CrS2 in Fmm2, on the lattice of VS2 by HSE06+D3(BJ) => absorption edge at α = 10 μm⁻¹ 1.076 eV, reflectivity at 589 nm 52.49 %, index of refraction n for 589 nm light 4.761, k (589 nm) 2.627, index of refraction n for 193 nm light 0.947, k (193 nm) 1.724
CsMgBiCl6 in No. 149, P = 3 GPa by HSE06 => absorption edge at α = 10 μm⁻¹ 5.108 eV, reflectivity at 589 nm 8.787 %, index of refraction n for 589 nm light 1.843, k (589 nm) 0.000, index of refraction n for 193 nm light 2.415, k (193 nm) 0.809
Ba2Sc2O5 in Pbam, at 8 GPa by r²SCAN => absorption edge at α = 10 μm⁻¹ 4.815 eV, reflectivity at 589 nm 13.00 %, index of refraction n for 589 nm light 2.128, k (589 nm) 0.000, index of refraction n for 193 nm light 2.633, k (193 nm) 1.061
TlAlPo2 in I4/mcm, +1.5% biaxial strain in the (001) plane by HSEsol => absorption edge at α = 10 μm⁻¹ 1.834 eV, reflectivity at 589 nm 37.94 %, index of refraction n for 589 nm light 4.054, k (589 nm) 0.764, index of refraction n for 193 nm light 1.301, k (193 nm) 2.316
4H-SnS2 in No. 186, P = 8 GPa by TASK => absorption edge at α = 10 μm⁻¹ 2.961 eV, reflectivity at 589 nm 24.80 %, index of refraction n for 589 nm light 2.984, k (589 nm) 0.005, index of refraction n for 193 nm light 3.239, k (193 nm) 1.669 [experiment: SnS2 (P-3m1) at ambient pressure: refractive index 2.16 (at 589 nm, least principal value)]
Sn3PbO8 in No. 6, under biaxial strain of +1% in the (001) plane by GGA-PBEsol => absorption edge at α = 10 μm⁻¹ 2.327 eV, reflectivity at 589 nm 19.88 %, index of refraction n for 589 nm light 2.542, k (589 nm) 0.381, index of refraction n for 193 nm light 2.175, k (193 nm) 0.547
orthorhombic-II HfO2, +2% strain applied along the [010] axis by r²SCAN => absorption edge at α = 10 μm⁻¹ 5.641 eV, reflectivity at 589 nm 15.79 %, index of refraction n for 589 nm light 2.319, k (589 nm) 0.000, index of refraction n for 193 nm light 3.295, k (193 nm) 0.624 [experiment: unstrained HfO2 (phase not stated): refractive index 1.95 (infrared)]
chalcopyrite CuBSe2 in No. 122 by GGA-PBEsol => absorption edge at α = 10 μm⁻¹ 2.437 eV, reflectivity at 589 nm 35.08 %, index of refraction n for 589 nm light 3.905, k (589 nm) 0.067, index of refraction n for 193 nm light 2.554, k (193 nm) 2.103
BiMoN3 in Ama2 by HSE06 => absorption edge at α = 10 μm⁻¹ 2.062 eV, reflectivity at 589 nm 39.89 %, index of refraction n for 589 nm light 4.324, k (589 nm) 0.656, index of refraction n for 193 nm light 2.103, k (193 nm) 1.947
NiN4H6O4 in No. 12 by GAM => absorption edge at α = 10 μm⁻¹ 2.525 eV, reflectivity at 589 nm 16.12 %, index of refraction n for 589 nm light 2.340, k (589 nm) 0.057, index of refraction n for 193 nm light 1.182, k (193 nm) 0.105
brookite TiO2 in Pbca by TPSS => absorption edge at α = 10 μm⁻¹ 3.014 eV, reflectivity at 589 nm 24.35 %, index of refraction n for 589 nm light 2.948, k (589 nm) 0.000, index of refraction n for 193 nm light 2.266, k (193 nm) 1.154 [experiment: refractive index 2.6 (brookite, at 589 nm, single value)]
K2CuAuBr6 in I4/mmm by HSE06 => absorption edge at α = 10 μm⁻¹ 0.840 eV, index of refraction n for 589 nm light 1.244, k (589 nm) 1.544, index of refraction n for 193 nm light 1.848, k (193 nm) 0.355
Rb2GeBr3Cl2I in No. 1, Cm configuration, 40% heteroatomic pairs by PBE0 => absorption edge at α = 10 μm⁻¹ 3.157 eV, reflectivity at 589 nm 12.29 %, index of refraction n for 589 nm light 2.080, k (589 nm) 0.006, index of refraction n for 193 nm light 2.647, k (193 nm) 0.262
YLuAl2O6 in No. 164 by PBE0-1/3 => absorption edge at α = 10 μm⁻¹ 8.234 eV, reflectivity at 589 nm 7.645 %, index of refraction n for 589 nm light 1.764, k (589 nm) 0.000, index of refraction n for 193 nm light 1.952, k (193 nm) 0.000
CaCdC2O6 in No. 148 by PBE0-1/3 => absorption edge at α = 10 μm⁻¹ 8.447 eV, reflectivity at 589 nm 5.190 %, index of refraction n for 589 nm light 1.590, k (589 nm) 0.000, index of refraction n for 193 nm light 1.724, k (193 nm) 0.000
GeS in No. 129 by TASK => absorption edge at α = 10 μm⁻¹ 1.500 eV, reflectivity at 589 nm 53.52 %, index of refraction n for 589 nm light 5.274, k (589 nm) 2.455, index of refraction n for 193 nm light 1.086, k (193 nm) 2.147 [experiment: GeS (Pnma): refractive index 3.267 (at 589 nm)]